DFT results

Formula, Symmetry, Functional, Electron band mass [m0]
RbKMgO2, I4mm, r²SCAN, 0.48